Computed values

[ωB97M-V/SMD//B3LYP-D4] aqueous In(OH)F(H2O)-NHIn(OH)2(H2O) + OH⁻ reaction (In–N cleavage, InN cluster model), 3 further explicit waters, etchant at 1 mol/L, hydrolysis (remark: this method missed its lab check; the metal has fewer neighbors than in many solids, so may react far more easily than its film; the metal may hold too few waters; ωB97M-V's barriers on metals are below measured ones; forms with a further bridge, which can be much lower, were left out): gas-phase electronic component of the free-energy barrier at 25 °C = 63.1 kJ/mol, continuum solvation contribution to the Gibbs energy of activation at 25 °C = 2.5 kJ/mol, ZPE correction to the activation free energy at 25 °C = -6.2 kJ/mol, thermal enthalpy contribution to ΔG‡ at 25 °C = -1.2 kJ/mol, −TΔS‡ at 25 °C = 2.1 kJ/mol